| formula | symmetry | system | method | result |
|---|---|---|---|---|
| Cr₅InSe₈ | Cm | - | HSE06 | theoretical minimum direct band gap 1.05 eV |
| RuMnZr₂ | P4/mmm | - | r2SCAN | optical dielectric constant (real part, 633 nm) -3.9; imaginary part of the dielectric function at 633 nm 25 |
| HfTl₂Br₅Cl | I4mm | - | r2SCAN+SOC | hole-band spin splitting 0.00 meV; conduction-band spin-orbit splitting Δ_SO 0.16 eV; conduction-band spin splitting Δ_c 0.00 meV |
| W₃NpK₂O₁₂ | R3̄m | 237Np Mössbauer spectroscopy | r2SCAN | δ(Np) relative to NpAl₂ -12 mm/s |
| Ir₆Ni₅V | Immm | - | r2SCAN | E_form -0.11 eV atom⁻¹ |
| TlGdP₂O₈ | I4̄m2 | - | HSE06 | theoretical band gap 3.43 eV |
| Hf3NbN | Pm-3m | - | r2SCAN | wavelength at the reflectance minimum 420 nm; dip reflectance 46 % |
| Sr2Mg3Zn6 | Cmmm | - | r2SCAN | R at λ = 450 nm 66 %; R at λ = 550 nm 70 %; R at λ = 633 nm 75 %; R at λ = 650 nm 76 % |
| La6N5 | C2/m | - | r2SCAN | second-order elastic constant C46 1.2 GPa |
| Rh₂CoTeO₈ | Cmmm | - | r2SCAN+U | minimum Te–O interatomic distance 1.94 Å; minimum Rh–O interatomic distance 1.95 Å; minimum Co–O interatomic distance 1.98 Å |
| RhMg₂ | I4/mmm | - | r2SCAN | shear modulus 47.0 GPa; Young modulus 116 GPa; Poisson's ratio 0.23; density 4.97 g/cc; incompressibility K 63.5 GPa; A^U 2.0 |
| Ce₄O₄Br₃Cl | Amm2 | - | HSE06 | theoretical band gap 3.23 eV |
| SnPd₄Te₅ | C2/m | - | r2SCAN+rVV10 | absorption cross section per unit volume of a small sphere in water from 400 to 700 nm 19 μm²/μm³; absorption cross section per unit volume of a small sphere in water from 700 to 1350 nm 4.8 μm²/μm³ |
| MgIrZn | Imma | - | r2SCAN | d ln M/d ln V 7.82; incompressibility K 137 GPa |
| InNi₂BiO₆ | R3 | - | r2SCAN+U | second-order elastic constant C15 -0.4 GPa |
| In₂Ni₂Mg₇ | Immm | - | r2SCAN | second-order elastic constant C11 99.6 GPa; second-order elastic constant C12 38.4 GPa; second-order elastic constant C13 38.7 GPa; second-order elastic constant C22 99.4 GPa; second-order elastic constant C23 50.0 GPa; second-order elastic constant C33 67.2 GPa |
| RhRuMgSi | F4̄3m | - | r2SCAN | second-order elastic constant C11 386 GPa; second-order elastic constant C12 120 GPa; second-order elastic constant C44 94.5 GPa |
| SrZn4Sn3 | P4/mmm | - | r2SCAN | interband imaginary permittivity ε″ at 0.5 eV 48; interband imaginary permittivity ε″ at 0.75 eV 41; interband imaginary permittivity ε″ at 1 eV 35; interband imaginary permittivity ε″ at 1.25 eV 41; interband imaginary permittivity ε″ at 1.5 eV 26; interband imaginary permittivity ε″ at 2 eV 17 |
| UCe₂Tl₂S₆ | C2/m | - | r2SCAN+rVV10 | unsigned on-site spin magnetic moment (Ce, w/ SOC) 0.97 μ_B; unsigned on-site spin magnetic moment (U, w/ SOC) 1.77 μ_B |
| CrAsO4 | Cmcm | - | r2SCAN+U | energy above the convex hull 21 meV/atom; density 4.75 g/cc |
| Cs3BrCl2 | P-3m1 | - | r2SCAN+rVV10 shifted to the HSE06 gap | RI at 589 nm (polarization ⊥ c) 1.61; n_c(589 nm) 1.62 |
| PtKPS₄ | I4/mcm | - | HSE06 | theoretical minimum direct band gap 2.98 eV; theoretical band-gap energy (incl. SOC) 2.78 eV; theoretical lowest direct energy gap with spin–orbit effects 2.94 eV |
| Sr(OH)Cl·4H₂O | P1̄ | - | r2SCAN+SOC | hole-band spin splitting 0.00 meV; k-linear spin-splitting coefficient of the valence band 0.00 eV Å; conduction-band spin splitting Δ_c 0.00 meV; linear spin-splitting coefficient of the conduction band 0.00 eV Å |
| C₂H₈CuMoN₂O₄ | P2₁/c | - | r2SCAN+rVV10 shifted to the HSE06 gap | n(0) 1.77; high-frequency dielectric constant ε_∞ 3.15; index of refraction n for 589 nm light 1.80; birefringence in the long-wavelength limit 0.021; optical anisotropy Δn (589 nm) 0.025; constringence 43 |
| NbAg₂CsBr₈ | P1̄ | - | r2SCAN+rVV10 | Br 4p-band center vs. VBM (occupied states) -2.89 eV |
| HgLi₂GeO₄ | I4̄2m | - | r2SCAN | minimum Ge–O interatomic distance 1.76 Å; minimum Li–O interatomic distance 1.98 Å; minimum Hg–O interatomic distance 2.26 Å |
| Ag2SbTeSe2 | Cmc21 | - | r2SCAN+rVV10 | minimum Sb–Se interatomic distance 2.58 Å; minimum Ag–Se interatomic distance 2.61 Å; minimum Ag–Te interatomic distance 2.77 Å |
| Ag₂Pd₁₅La₂ | R3̄m | - | r2SCAN | absorption cross section per unit volume of a small sphere in water from 400 to 700 nm 16 μm²/μm³; absorption cross section per unit volume of a small sphere in water from 700 to 1350 nm 5.4 μm²/μm³ |
| Sn₈In₂Ba | C2/m | - | r2SCAN | shortest Sn–Sn distance 2.93 Å; shortest In–In distance 3.02 Å; minimum Ba–Sn interatomic distance 3.83 Å |
| U₂LiRbSe₅ | I4/mcm | - | r2SCAN+rVV10 | magnitude of C_Q(Li) 0.054 MHz; Li NQR frequency ν_NQR (highest line) 0.027 MHz |
| copper sulfate (CuSO₄) | C2/c | - | HSE06 | theoretical band gap 4.19 eV |
| Ga₉Fe₂Ba | P6/mmm | - | r2SCAN | density of states at the Fermi level 0.19 per eV per atom |